DFT results

At the r2SCAN + SOC level, Na$_5$Li$_3$Ti$_5$O$_{14}$ (P1) shows a hole-band spin splitting of 0.00 meV and a spin splitting Δ$_{CB}$ of 0.00 meV. According to r2SCAN + SOC, C$_8$H$_6$Br$_2$Cu$_2$N$_4$ (P2$_1$/c) has a hole-band spin splitting of 0.00 meV, an α (VB spin splitting) of 0.00 eV Å, a spin splitting Δ$_{CB}$ of 0.00 meV and a spin-splitting strength α in the conduction band of 0.00 eV Å.